Relaxed structures from a DFT study of Mo on Si's site at the Si core of the 90° Shockley partial in SiC (F-43m)

They can include metastable forms and reference structures, such as a clean host or a free molecule. Learned potentials proposed many of the starting structures, and made any amorphous part.

The defect in the dipole's cell (C288MoSi287, charge +2), relaxed in r2SCAN:
576
Lattice="15.0888 -15.1411 0.0158 16.9147 15.1411 -0.0209 0 0 12.3218" pbc="T T T"
C 12.053 -10.414 0.01
Si 13.835 -9.78 0.009
C 8.441 -7.882 0.017
C 13.822 -7.882 0.007
Si 15.61 -7.256 0.006
C 15.646 -5.363 0.005
C 20.927 -5.383 0.006
Si 22.7 -4.787 0.022
Si 6.587 -4.704 0.005
Si 12.097 -4.716 0.004
Si 17.437 -4.735 0.002
C 22.753 -2.902 0.023
C 27.841 -2.917 0.007
C 6.504 -2.805 0.004
Si 2.851 -2.195 0.003
Si 14.059 -2.19 0
C 2.609 -0.309 0.029
C 14.307 -0.31 0.001
Si 0.8 0.323 0.002
Si 6.033 0.371 0.013
C 16.285 2.214 -0.003
C 27.267 2.157 0.005
Si 18.088 2.844 -0.007
Si 29.041 2.828 -0.007
Si 12.834 2.904 -0.002
C 18.155 4.734 0
C 23.549 4.681 0.028
C 12.867 4.764 0.005
Si 25.35 5.323 0.004
Si 14.632 5.38 0.002
Si 19.951 5.352 0.004
C 9.339 7.241 -0.004
C 14.634 7.255 0.005
C 19.964 7.252 0.002
Si 11.103 7.854 0.018
Si 16.397 7.887 -0.001
Si 21.75 7.881 0.006
C 11.079 9.714 0.046
C 16.358 9.773 -0.005
C 21.725 9.788 -0.003
Si 12.824 10.355 0.005
Si 18.117 10.407 -0.009
C 18.018 12.296 -0.017
Si 14.464 12.907 -0.018
Si 10.949 0.503 0.123
Si 23.546 2.752 0.065
Si 24.523 -2.325 0.169
C 25.056 -0.501 0.605
Si 8.835 0.538 1.111
C 26.589 -0.494 1.316
C 9.441 -2.725 1.442
C 13.05 -12.935 1.546
Si 14.81 -12.295 1.55
C 14.736 -10.405 1.549
C 20.03 -10.37 1.531
Si 16.504 -9.771 1.547
C 11.13 -7.888 1.546
C 16.491 -7.885 1.545
C 21.775 -7.884 1.537
Si 12.933 -7.258 1.548
Si 18.262 -7.251 1.544
Si 23.545 -7.292 1.549
C 12.968 -5.351 1.548
C 18.293 -5.37 1.543
C 7.541 -5.302 1.549
Si 20.069 -4.754 1.545
Si 9.358 -4.721 1.525
Si 14.781 -4.731 1.546
C 20.152 -2.871 1.539
C 3.793 -2.821 1.549
C 14.89 -2.835 1.546
Si 16.713 -2.202 1.538
Si 5.547 -2.145 1.544
Si 11.425 -2.124 1.534
C 22.174 -0.383 1.489
C 16.946 -0.317 1.525
Si 18.773 0.312 1.497
Si 30.167 0.311 1.511
C 3.257 2.228 1.533
C 13.659 2.228 1.54
C 18.966 2.199 1.527
C 8.452 2.319 1.462
Si 20.8 2.802 1.533
Si 4.976 2.905 1.516
Si 15.44 2.857 1.539
Si 10.211 2.96 1.523
C 15.498 4.74 1.542
C 20.847 4.708 1.542
C 26.243 4.665 1.539
C 10.22 4.798 1.537
Si 6.694 5.404 1.506
Si 11.993 5.387 1.543
Si 17.278 5.369 1.54
C 22.663 7.249 1.549
C 17.288 7.259 1.54
Si 13.746 7.875 1.546
Si 19.065 7.886 1.54
C 13.71 9.749 1.548
C 19.032 9.784 1.536
Si 15.456 10.395 1.536
Si 20.803 10.421 1.531
C 15.364 12.28 1.523
Si 17.097 12.93 1.522
C 16.883 14.821 1.518
Si 11.131 -9.812 1.551
Si 7.538 -7.251 1.558
C 23.541 -5.447 1.558
Si 25.29 -4.838 1.625
Si 21.927 -2.274 1.553
Si 26.962 -2.33 1.554
C 5.326 -0.262 1.609
C 11.785 -0.281 1.587
Si 3.46 0.347 1.562
Si 13.539 0.345 1.558
Si 26.268 2.722 1.552
Si 22.653 5.321 1.567
C 11.987 7.244 1.556
C 25.262 -2.996 1.714
C 24.385 2.106 1.656
Si 23.922 0.229 1.869
C 9.185 -0.207 2.89
Mo 8.532 -2.055 3.027
C 29.275 -0.336 3.011
Si 21.346 0.267 3.019
Si 27.398 0.263 2.963
Si 7.575 2.953 3.01
C 7.58 4.799 3.041
C 15.712 -12.926 3.089
Si 17.458 -12.284 3.092
C 12.05 -10.422 3.089
C 17.393 -10.402 3.087
Si 13.833 -9.784 3.088
Si 19.146 -9.76 3.081
C 8.441 -7.888 3.097
C 13.823 -7.886 3.087
C 19.131 -7.89 3.082
Si 10.239 -7.257 3.086
Si 15.61 -7.258 3.085
Si 20.895 -7.274 3.08
C 15.647 -5.366 3.085
C 20.903 -5.418 3.085
C 10.263 -5.312 3.074
Si 22.67 -4.846 3.092
Si 6.623 -4.683 3.094
Si 12.097 -4.712 3.088
Si 17.437 -4.736 3.083
C 22.676 -3.021 3.089
C 27.844 -2.904 3.102
C 12.192 -2.805 3.098
C 17.541 -2.848 3.08
C 6.54 -2.706 3.092
Si 2.841 -2.198 3.088
Si 14.063 -2.186 3.092
Si 19.333 -2.224 3.077
C 2.617 -0.308 3.087
C 14.313 -0.304 3.112
C 19.552 -0.336 3.056
Si 0.812 0.324 3.071
Si 16.126 0.329 3.086
Si 10.951 0.407 3.091
C 16.293 2.214 3.078
C 21.661 2.156 3.096
C 27.242 2.163 3.065
C 5.827 2.342 3.067
C 11.038 2.266 3.06
Si 18.096 2.842 3.073
Si 29.03 2.816 3.061
Si 12.815 2.877 3.076
C 12.853 4.745 3.083
C 18.16 4.735 3.078
C 23.546 4.679 3.129
Si 25.351 5.317 3.087
Si 9.342 5.404 3.073
Si 14.626 5.37 3.082
Si 19.956 5.353 3.082
C 14.628 7.247 3.085
C 9.337 7.252 3.082
C 19.972 7.26 3.08
Si 11.106 7.849 3.102
Si 16.394 7.883 3.08
Si 21.761 7.888 3.085
C 11.088 9.699 3.129
C 16.354 9.77 3.076
C 21.743 9.816 3.076
Si 12.823 10.358 3.094
Si 18.113 10.404 3.073
C 18.012 12.294 3.064
Si 14.459 12.916 3.056
Si 5.999 0.494 3.208
Si 23.534 2.752 3.186
Si 24.357 -2.349 3.267
C 23.845 -0.515 3.731
Si 8.1 0.515 4.268
C 22.307 -0.503 4.405
C 26.733 -0.381 4.548
C 8.443 2.318 4.54
C 13.036 -12.938 4.623
Si 14.804 -12.3 4.628
C 14.732 -10.409 4.629
C 20.029 -10.367 4.628
Si 11.149 -9.79 4.631
Si 16.501 -9.774 4.627
C 11.141 -7.876 4.626
C 16.487 -7.888 4.626
C 21.777 -7.883 4.62
Si 7.538 -7.252 4.639
Si 12.939 -7.253 4.627
Si 18.259 -7.255 4.623
Si 23.546 -7.282 4.637
C 12.973 -5.351 4.624
C 18.288 -5.377 4.624
C 23.543 -5.43 4.644
C 7.543 -5.305 4.633
Si 20.063 -4.768 4.623
Si 9.361 -4.726 4.621
Si 14.784 -4.732 4.626
C 20.138 -2.894 4.621
C 3.775 -2.84 4.629
C 14.897 -2.841 4.627
C 9.442 -2.738 4.628
Si 21.909 -2.33 4.612
Si 26.957 -2.273 4.632
Si 16.714 -2.203 4.623
Si 11.374 -2.131 4.65
C 16.948 -0.318 4.622
Si 3.406 0.339 4.645
Si 18.753 0.315 4.603
Si 30.146 0.309 4.57
C 3.252 2.228 4.621
C 13.646 2.229 4.621
C 18.954 2.205 4.617
Si 20.78 2.817 4.621
Si 26.338 2.802 4.638
Si 4.974 2.91 4.619
Si 10.205 2.912 4.601
Si 15.437 2.853 4.618
C 15.496 4.737 4.621
C 20.84 4.718 4.627
C 26.279 4.71 4.623
C 10.215 4.769 4.608
Si 22.646 5.332 4.65
Si 6.696 5.402 4.592
Si 11.987 5.376 4.627
Si 17.278 5.366 4.619
C 11.985 7.236 4.638
C 17.287 7.255 4.62
C 22.661 7.255 4.631
Si 13.746 7.869 4.627
Si 19.064 7.882 4.621
C 13.712 9.741 4.627
C 19.027 9.776 4.614
Si 15.456 10.396 4.616
Si 20.797 10.412 4.618
C 15.362 12.285 4.602
Si 17.098 12.932 4.603
C 16.884 14.824 4.584
Si 25.299 -4.827 4.683
C 25.276 -2.976 4.739
Si 5.511 -2.146 4.65
C 5.16 -0.284 4.68
C 11.593 -0.257 4.695
Si 13.472 0.355 4.65
C 24.557 2.14 4.741
Si 24.988 0.256 4.954
C 7.825 -0.283 5.97
Si 21.519 0.258 6.048
Si 8.272 -2.126 6.136
C 19.64 -0.339 6.103
C 29.358 -0.339 6.126
Si 27.564 0.262 6.082
C 21.693 2.157 6.138
C 5.874 2.254 6.143
Si 7.585 2.936 6.104
C 7.58 4.786 6.124
Si 9.344 5.391 6.148
C 18.018 12.297 6.148
Si 14.464 12.907 6.144
C 15.706 -12.926 6.17
Si 17.453 -12.283 6.172
C 12.053 -10.415 6.173
C 17.393 -10.398 6.168
Si 13.835 -9.78 6.171
Si 19.145 -9.743 6.162
C 8.441 -7.883 6.179
C 13.822 -7.882 6.169
C 19.136 -7.871 6.163
Si 10.24 -7.254 6.167
Si 15.61 -7.256 6.168
Si 20.906 -7.255 6.161
C 15.646 -5.364 6.168
C 20.927 -5.383 6.166
C 10.271 -5.325 6.154
Si 22.7 -4.787 6.183
Si 6.587 -4.705 6.177
Si 12.098 -4.718 6.163
Si 17.437 -4.735 6.165
C 22.753 -2.903 6.184
C 27.841 -2.917 6.168
C 6.504 -2.808 6.163
C 12.206 -2.821 6.166
C 17.544 -2.846 6.163
Si 2.851 -2.196 6.179
Si 14.057 -2.193 6.167
Si 19.344 -2.222 6.154
C 2.611 -0.309 6.192
C 14.304 -0.312 6.167
Si 0.801 0.323 6.164
Si 16.109 0.327 6.154
Si 6.037 0.367 6.183
C 16.284 2.213 6.159
C 27.267 2.157 6.167
C 11.076 2.348 6.153
Si 18.087 2.844 6.156
Si 23.545 2.752 6.227
Si 29.041 2.827 6.155
Si 12.833 2.905 6.162
C 18.155 4.734 6.162
C 23.549 4.681 6.19
C 12.868 4.766 6.166
Si 25.35 5.323 6.167
Si 14.632 5.381 6.163
Si 19.951 5.352 6.166
C 9.339 7.241 6.157
C 14.634 7.255 6.166
C 19.964 7.252 6.163
Si 11.103 7.854 6.18
Si 16.398 7.888 6.161
Si 21.75 7.881 6.169
C 11.079 9.714 6.208
C 16.358 9.774 6.157
C 21.724 9.787 6.157
Si 12.824 10.355 6.166
Si 18.117 10.407 6.155
Si 24.522 -2.325 6.331
Si 10.924 0.51 6.304
C 25.056 -0.501 6.767
Si 8.822 0.514 7.332
C 26.589 -0.494 7.477
C 9.404 -2.733 7.602
C 8.451 2.319 7.625
C 13.05 -12.934 7.708
Si 14.81 -12.295 7.711
C 14.737 -10.405 7.71
C 20.03 -10.369 7.69
Si 11.13 -9.808 7.714
Si 16.504 -9.771 7.708
C 11.129 -7.883 7.71
C 16.491 -7.885 7.707
C 21.776 -7.885 7.697
Si 12.931 -7.255 7.71
Si 18.262 -7.252 7.705
Si 23.546 -7.293 7.71
Si 7.54 -7.238 7.721
C 18.293 -5.371 7.705
C 23.541 -5.447 7.719
C 7.545 -5.297 7.708
C 12.964 -5.349 7.71
Si 20.069 -4.755 7.706
Si 9.359 -4.668 7.673
Si 14.776 -4.73 7.708
C 20.152 -2.871 7.701
C 3.814 -2.815 7.717
C 14.884 -2.837 7.712
Si 21.927 -2.274 7.715
Si 26.962 -2.33 7.716
Si 16.707 -2.203 7.702
Si 5.588 -2.144 7.736
Si 11.347 -2.143 7.689
C 22.174 -0.383 7.65
C 11.762 -0.296 7.749
C 16.943 -0.318 7.688
Si 3.468 0.347 7.725
Si 13.511 0.334 7.721
Si 18.771 0.311 7.659
Si 30.168 0.312 7.672
C 3.258 2.229 7.693
C 13.651 2.221 7.701
C 18.965 2.199 7.689
Si 26.268 2.723 7.713
Si 20.799 2.803 7.695
Si 4.977 2.907 7.677
Si 15.433 2.853 7.702
Si 10.204 2.954 7.686
C 15.496 4.737 7.703
C 20.847 4.709 7.704
C 26.243 4.666 7.701
C 10.22 4.796 7.698
Si 22.653 5.324 7.729
Si 6.695 5.403 7.667
Si 11.991 5.385 7.705
Si 17.277 5.368 7.702
C 11.987 7.244 7.717
C 17.289 7.259 7.702
C 22.665 7.252 7.71
Si 13.746 7.874 7.708
Si 19.067 7.889 7.702
C 13.71 9.749 7.709
C 19.036 9.786 7.697
Si 15.457 10.395 7.698
Si 20.81 10.427 7.698
C 15.364 12.28 7.685
Si 17.097 12.93 7.686
C 16.883 14.822 7.679
Si 25.29 -4.838 7.786
C 5.332 -0.259 7.774
C 24.386 2.107 7.817
C 25.261 -2.996 7.875
Si 23.922 0.23 8.031
C 9.094 -0.277 9.056
Si 27.398 0.263 9.124
C 15.712 -12.926 9.25
C 17.394 -10.402 9.248
Si 13.833 -9.782 9.249
Si 19.147 -9.759 9.241
C 13.822 -7.885 9.248
C 19.131 -7.89 9.243
Si 15.609 -7.257 9.247
Si 20.895 -7.274 9.24
Si 10.233 -7.234 9.246
C 15.645 -5.366 9.246
C 20.904 -5.419 9.245
C 10.252 -5.297 9.234
Si 12.081 -4.704 9.249
Si 17.435 -4.736 9.244
C 17.539 -2.849 9.241
Si 2.852 -2.198 9.249
Si 19.332 -2.224 9.238
Si 8.586 -2.096 9.18
C 2.619 -0.307 9.248
C 19.551 -0.336 9.217
C 29.275 -0.336 9.171
Si 0.814 0.324 9.231
Si 16.116 0.326 9.246
Si 21.346 0.267 9.179
C 11.017 2.238 9.22
C 16.289 2.212 9.238
C 27.243 2.164 9.226
C 5.822 2.35 9.228
Si 18.093 2.841 9.234
Si 29.03 2.818 9.222
Si 12.796 2.86 9.236
Si 7.576 2.955 9.173
C 12.847 4.736 9.244
C 18.16 4.735 9.239
C 7.58 4.802 9.202
Si 25.351 5.323 9.248
Si 9.343 5.403 9.233
Si 14.621 5.365 9.242
Si 19.957 5.356 9.243
C 14.627 7.244 9.246
C 9.337 7.252 9.243
C 19.975 7.264 9.241
Si 16.394 7.882 9.241
Si 21.767 7.901 9.246
C 16.356 9.769 9.237
C 21.758 9.829 9.237
Si 18.116 10.405 9.234
C 18.017 12.295 9.225
Si 14.458 12.916 9.216
Si 17.459 -12.284 9.253
C 12.049 -10.419 9.251
C 8.44 -7.883 9.258
Si 22.67 -4.846 9.252
Si 6.643 -4.643 9.254
C 22.677 -3.021 9.25
C 27.844 -2.904 9.263
C 12.161 -2.804 9.257
C 6.64 -2.668 9.251
Si 14.033 -2.188 9.251
C 14.303 -0.307 9.271
Si 10.872 0.354 9.251
C 21.662 2.156 9.257
Si 23.534 2.754 9.347
C 23.546 4.681 9.29
Si 11.106 7.849 9.262
C 11.088 9.699 9.29
Si 12.823 10.358 9.255
Si 24.357 -2.349 9.428
Si 6.003 0.505 9.374
C 23.845 -0.515 9.892
Si 8.104 0.523 10.399
C 22.308 -0.503 10.566
C 26.732 -0.381 10.709
Si 30.147 0.309 10.73
C 8.439 2.323 10.709
C 16.884 14.824 10.744
C 13.036 -12.938 10.783
Si 14.804 -12.3 10.788
C 14.733 -10.409 10.79
C 20.029 -10.364 10.791
Si 11.148 -9.784 10.791
Si 16.502 -9.774 10.788
C 11.138 -7.868 10.786
C 16.488 -7.888 10.787
C 21.777 -7.881 10.781
Si 18.259 -7.256 10.783
Si 23.546 -7.282 10.798
Si 7.539 -7.239 10.797
Si 12.936 -7.249 10.787
C 18.288 -5.378 10.785
C 23.543 -5.43 10.805
C 7.545 -5.3 10.795
C 12.968 -5.348 10.785
Si 20.063 -4.768 10.783
Si 25.299 -4.826 10.844
Si 9.355 -4.668 10.784
Si 14.779 -4.731 10.785
C 20.138 -2.895 10.781
C 3.796 -2.833 10.782
C 14.889 -2.84 10.783
C 9.397 -2.733 10.787
Si 21.91 -2.33 10.772
Si 26.956 -2.273 10.793
Si 16.709 -2.203 10.781
Si 5.551 -2.143 10.778
Si 11.303 -2.148 10.81
C 5.159 -0.282 10.84
C 16.946 -0.319 10.78
Si 3.408 0.339 10.805
Si 13.455 0.346 10.804
Si 18.752 0.315 10.763
C 3.252 2.229 10.782
C 13.64 2.223 10.781
C 18.953 2.205 10.777
Si 20.78 2.818 10.781
Si 26.339 2.804 10.798
Si 4.972 2.913 10.778
Si 10.197 2.908 10.755
Si 15.431 2.851 10.777
C 15.494 4.735 10.782
C 20.841 4.72 10.788
C 26.279 4.711 10.783
C 10.216 4.767 10.769
Si 22.647 5.336 10.81
Si 6.696 5.403 10.753
Si 11.985 5.374 10.785
Si 17.277 5.365 10.78
C 11.985 7.235 10.798
C 17.288 7.255 10.781
C 22.662 7.259 10.792
Si 13.746 7.868 10.787
Si 19.066 7.884 10.78
C 13.712 9.741 10.788
C 19.032 9.779 10.774
Si 15.456 10.396 10.776
Si 20.805 10.418 10.773
C 15.362 12.285 10.762
Si 17.098 12.932 10.761
C 25.276 -2.975 10.9
C 11.584 -0.27 10.851
C 24.558 2.141 10.902
Si 24.988 0.256 11.115
C 7.818 -0.274 12.121
Si 8.265 -2.116 12.201
Si 21.519 0.258 12.208
Si 27.564 0.262 12.242
C 15.706 -12.926 12.331
Si 17.452 -12.283 12.332
C 17.393 -10.398 12.329
Si 19.145 -9.743 12.323
C 19.137 -7.871 12.325
Si 10.238 -7.251 12.328
Si 20.906 -7.254 12.322
C 10.268 -5.318 12.317
C 12.202 -2.819 12.321
C 17.543 -2.846 12.321
Si 19.344 -2.221 12.313
C 19.64 -0.339 12.263
C 29.358 -0.339 12.287
Si 16.111 0.328 12.311
C 21.693 2.157 12.298
C 5.872 2.257 12.305
C 11.074 2.344 12.314
Si 7.581 2.942 12.256
C 7.578 4.79 12.288
Si 9.344 5.392 12.306
